First-principles data

[rev-vdW-DF2//r²SCAN+rVV10] amorphous HfO2 with 6.7 OH per nm², reaction O-H* + Hf(NO3)4 → O-Hf(NO3)3* + HNO3 at a full inhibitor layer of acetic acid (bound by AcOH + OH* → C2H3O2* + H2O; 6.7 per nm²), less one molecule per cell,, 1.19 nm² cell (remark: not checked against measurements; a surface atom is drawn up, over an unknown barrier; from a constrained structure, not a true saddle; one patch of a glass that a learned potential made): transition-state energy (relative to the separated reactants) = -0.14 eV, activation barrier (from the adsorbed state) = 1.22 eV, shift of the transition-state energy by the inhibitor (inhibited less uninhibited surface, each at its best site) = 1.00 eV
[transition-state theory on rev-vdW-DF2//r²SCAN+rVV10] OH-terminated a-MoO3 (4.1 OH/nm²) as a model for molybdenum native oxide, reaction Ru(tmm)(CO)3 → Ru(tmm)(CO)2* + CO (Ru(tmm)(CO)3 = tricarbonyl(trimethylenemethane)ruthenium) at a full inhibitor layer of (dimethylamino)trimethylsilane (bound by SiMe3(NMe2) + H* → SiC3H9* + C2H7N; 2.7 per nm²), 1.46 nm² cell, gas at 10 Pa (remark: not checked against measurements; one patch of a glass that a learned potential made; with estimated vibrations): log10 of the rate constant of the reaction from the adsorbed state in s⁻¹ (250 °C) = -5.7, log10 of the reverse rate constant in s⁻¹ (250 °C) = 9.7, log10 of the reaction probability per collision (250 °C) = -20.3
[rev-vdW-DF2//r²SCAN+rVV10] bare (111) face of copper, bis(hexafluoroacetylacetonato)copper adsorbed on a full inhibitor layer of aniline (bound by aniline → C6H6N* + ½ H2; 5.4 per nm²), 1.48 nm² cell (remark: not checked against measurements; crowded by its periodic images): molecular adsorption energy (negative if bound) = -0.99 eV
[transition-state theory on optB88-vdW//r²SCAN+rVV10] bare TiN(100), reaction [C4H9S]* + NiCp2 → C5H5* + [C4H9S]Ni(C5H5) (NiCp2 = bis(cyclopentadienyl)nickel) at a full inhibitor layer of butanethiol (bound by BuSH → C4H9S* + ½ H2; 5.6 per nm²), less one molecule per cell,, 1.78 nm² cell, gas at 10 Pa (remark: not checked against measurements; from a constrained structure, not a true saddle; the final products' energy is unknown; the reference layer relaxed to a lower form; with estimated vibrations): log10 of the net rate per site in s⁻¹, ignoring competing reactions (150 °C) = -43.3, log10 of the net rate per site in s⁻¹, ignoring competing reactions (250 °C) = -35.0, log10 of the net rate per site in s⁻¹, ignoring competing reactions (350 °C) = -29.3
[r²SCAN+rVV10] bare (0001) face of ruthenium, tricarbonyl(2,3-dimethylbutadiene)ruthenium adsorbed on a full inhibitor layer of butanethiol (bound by BuSH → C4H9S* + ½ H2; 5.7 per nm²), less one molecule per cell,, 1.57 nm² cell (remark: not checked against measurements): molecular adsorption energy (negative if bound) = -0.60 eV
[ωB97M-V//r²SCAN+rVV10] α-cristobalite SiO2(101) surface with a single-silanol density of 4.9 nm⁻², reaction O-H* + Ru(tmm)(CO)3 → O-Ru(CO)3(tmm·H)* (Ru(tmm)(CO)3 = tricarbonyl(trimethylenemethane)ruthenium), 1.63 nm² cell (remark: r2SCAN+rVV10 missed its lab check on barriers; the saddle may be that of another motion): activation barrier (from the adsorbed state) = 1.33 eV, transition-state energy (relative to the separated reactants) = 0.74 eV
[rev-vdW-DF2//r²SCAN+rVV10] Si0.5Ge0.5(100), with OH on each dimer's Si and H on its Ge, on alternate sides of the row, reaction O-H* + RuO4 → O-RuO3(OH)*, 1.22 nm² cell (remark: not checked against measurements; one random arrangement of the alloy): reaction energy (from the separated reactants to the adsorbed products) = -0.66 eV
[transition-state theory on r²SCAN+rVV10] bare W(110), ZrCl4 adsorbed on a full inhibitor layer of aniline (bound by aniline → C6H6N* + ½ H2; 2.7 per nm²), less one molecule per cell,, 1.48 nm² cell, gas at 10 Pa (remark: not checked against measurements; with estimated vibrations): log10 of the equilibrium fractional coverage by the intact molecule, ignoring reactions (250 °C) = 0.0
[transition-state theory on optB88-vdW//r²SCAN+rVV10] a-Si3N4 surface bearing 4.3 NH2 groups and 4.3 NH groups per nm², bis(ethylcyclopentadienyl)ruthenium adsorbed on a full inhibitor layer of octylphosphonic acid (bound by OctPO3H2 + NH2* → PC8H18O3* + NH3; 4.3 per nm²), less one molecule per cell,, 1.16 nm² cell (remark: not checked against measurements; one patch of a glass that a learned potential made; the reference layer relaxed to a lower form; the slab has a lower form; with estimated vibrations): log10 of the rate constant of molecular desorption in s⁻¹ (150 °C) = 9.4, log10 of the rate constant of molecular desorption in s⁻¹ (250 °C) = 11.1, log10 of the rate constant of molecular desorption in s⁻¹ (350 °C) = 12.2
[RPBE//r²SCAN+rVV10] clean C54-TiSi2(001), reaction C4H12NSi* → CH3* + C3H9NSi* at a full inhibitor layer of bis(dimethylamino)dimethylsilane (bound by SiMe2(NMe2)2 → SiC4H12N* + C2H6N*; 1.3 per nm²), 1.57 nm² cell (remark: r2SCAN+rVV10 missed its lab check on layers' densities and losses; the products may lie far above their lowest places; the slab has a lower form): reaction energy (to the adsorbed products) = 0.75 eV
[transition-state theory on optB88-vdW//r²SCAN+rVV10] wurtzite-type CoO(0001) surface with a bridging OH coverage of 5.7 nm⁻² (model of the native oxide of Co), reaction Ru(tmm)(CO)3 → C7H5O3Ru* + H* (by C-H scission, and then H2O leaves to the gas; Ru(tmm)(CO)3 = tricarbonyl(trimethylenemethane)ruthenium) at a full inhibitor layer of 3-hexyne (bound by hexyne + H* → C6H11*; 2.8 per nm²), 1.40 nm² cell, gas at 10 Pa (remark: not checked against measurements; an unconfirmed saddle; this method nearly closes the oxide's gap; with estimated vibrations): log10 of the net rate per site in s⁻¹, ignoring competing reactions (150 °C) = -32.3, log10 of the net rate per site in s⁻¹, ignoring competing reactions (250 °C) = -25.5, log10 of the net rate per site in s⁻¹, ignoring competing reactions (350 °C) = -20.9
[transition-state theory on optB88-vdW//r²SCAN+rVV10] (2×1)-O/Mo(110) with 1/2 ML of O at 3-fold sites, reaction [C4H9S]* + HfCl4 → Cl* + [C4H9S]HfCl3* at a full inhibitor layer of butanethiol (bound by BuSH → C4H9S* + ½ H2; 5.0 per nm²), less one molecule per cell,, 1.82 nm² cell, gas at 10 Pa (remark: not checked against measurements; from a constrained structure, not a true saddle; the reference layer relaxed to a lower form; the top may be a constrained point on the way into the layer; with estimated vibrations): Arrhenius activation energy of the reaction from the adsorbed state (250 °C) = 0.30 eV, log10 of the rate constant of the reaction from the adsorbed state in s⁻¹ (250 °C) = 9.1, log10 of the reverse rate constant in s⁻¹ (250 °C) = 1.9, log10 of the forward rate per site in s⁻¹, ignoring the reverse reaction (250 °C) = 1.2
[HSE06-D3(BJ)//r²SCAN+rVV10] amorphous WO3 with 4.1 OH per nm² (a model of tungsten's native oxide), carrying the product of O-H* + Ru(EtCp)(dmpd) → O-Ru(EtCp)* + Hdmpd, H2 adsorbed, 1.46 nm² cell (remark: not checked against measurements; one patch of a glass that a learned potential made; the precursor's own reaction is doubtful): molecular adsorption energy (negative if bound) = -0.48 eV
[transition-state theory on r²SCAN+rVV10] bare (0001) face of cobalt, reaction MoO2Cl2 → MoOCl2* + O* at a full inhibitor layer of butylphosphonic acid (bound by BuPO3H2 → PC4H10O3* + ½ H2; 5.4 per nm²), 1.47 nm² cell, gas at 10 Pa (remark: not checked against measurements; a higher saddle may lie on the way; an unconfirmed saddle; the inhibitors move aside, over an unknown barrier; the top may be a constrained point on the way into the layer; with estimated vibrations): Arrhenius activation energy of the reaction from the adsorbed state (400 °C) = 2.73 eV, log10 of the prefactor of the reaction from the adsorbed state in s⁻¹ (400 °C) = 12.4, log10 of the rate constant of the reaction from the adsorbed state in s⁻¹ (400 °C) = -8.0, log10 of the reverse rate constant in s⁻¹ (400 °C) = 0.1, log10 of the forward rate per site in s⁻¹, ignoring the reverse reaction (400 °C) = -18.3